First-principles data

We ran r2SCAN on HSE06 geometries on a Mn_Ga-Li_Ga pair in wurtzite GaN (charge -2, spin 2, about Cs symmetry, nucleus: Ga with 4 N at 1.89 to 1.97 Å, 3.13 Å from the atom with the most spin, mean of 2 alike) (remark: the isotropic part lacks core polarization; in a test radical the isotropic part was over 25% off the all-electron value) and found that its Fermi contact term for ⁶⁹Ga is 13.1 MHz and its ⁶⁹Ga anisotropic hyperfine parameter b (A∥ = a + 2b) is 0.76 MHz.
We ran DD-PBE0 on HSE06 geometries on a Li_Ga-Cl_O pair in beta-Ga2O3 (charge 0, spin 1/2, on the Ga site with 4 O at a mean 1.84 Å and the O site with 3 Ga at a mean 1.91 Å, about C1 symmetry, nucleus: Ga with 4 O at 1.83 to 1.86 Å, 3.22 Å from the atom with the most spin) (remark: the isotropic part lacks core polarization) and found that its Fermi contact term for ⁶⁹Ga is -18.0 MHz and its ⁶⁹Ga anisotropic hyperfine parameter b (A∥ = a + 2b) is 0.57 MHz.